Calculated properties

DFT (r2SCAN) predicts that Zr2AsTe [P63/mmc] has an interband imaginary permittivity ε″ at 3 eV of 8.5 and an interband imaginary permittivity ε″ at 5 eV of 11.

r²SCAN+U shifted to the HSE06 gap predicts that ZnNi3B4O10 [P1] has a refractive index at 589 nm in a direction 32° from the a axis of 1.75, a principal refractive index at 589 nm (41° from b) of 1.81 and a n(589 nm) at 48° from c of 1.84.

DFT (r2SCAN) predicts that BaCu3Se3 [Pm-3n] has an abs. cross section per particle volume (small sphere in water, 400–700 nm) of 3.7 μm²/μm³ and an abs. cross section per particle volume (small sphere in water, 700–1350 nm) of 17 μm²/μm³.

GW (G0W0 from r²SCAN) predicts that SrTa2V2O11 [Cm] has a calculated Eg of 4.76 eV.

DFT (r2SCAN) predicts that V2RhPt9 [P4/mmm] has a volume magnetization μ0M of 0.095 T and a spin polarization at the Fermi level of 39 %.

DFT (r2SCAN) predicts that MgAg4Sn [No. 65] has a plasma energy of 7.03 eV, a root-mean-square Fermi velocity of 12.0 ×10⁵ m/s, a ρ·λ of 12.2 ×10⁻¹⁶ Ω m², a minimum plasma energy ħω_p of 6.87 eV, a largest principal value of ωp of 7.17 eV and a ρ × λ (best axis) of 11.5 ×10⁻¹⁶ Ω m².

r²SCAN+rVV10 gives Ba3Pt2Sb3 [No. 63] (remark: metallic, and in good metals electrons carry most of the heat) a K/G of 2.00, a longitudinal elastic wave velocity (vl) of 3.29 km/s, a shear wave velocity of 1.80 km/s, an average speed of sound of 2.01 km/s, a θ_Debye of 190 K and a minimum lattice thermal conductivity of 0.39 W/mK.

hybrid DFT (HSE06) predicts that Rb2TeF6 [I4/m] has a calculated Eg (direct) of 5.53 eV, a calculated Eg (with SOC) of 5.20 eV and a calculated Eg^dir (with SOC) of 5.28 eV.

r²SCAN+U+rVV10 predicts that Cs3MnI5 [No. 140] has an effective hole mass parallel to the ab plane of 4.0 mₑ and a hole mass parallel to the c-axis of 2.8 mₑ.

hybrid DFT (HSE06) predicts that BaAgF4 [No. 15] has a largest magnitude of the magnetisation integrated over one Ag-centred atomic sphere of 0.59 μB and a largest magnitude of the magnetisation integrated over one F-centred atomic sphere of 0.11 μB.

DFT (r2SCAN) predicts that K3SmNb2O8 [No. 164] (remark: 4f levels left out) has a calculated Eg (direct) of 4.88 eV.

DFT (r2SCAN) gives Mg6Pd2Au [No. 164] a formation energy per atom of -0.47 eV atom⁻¹.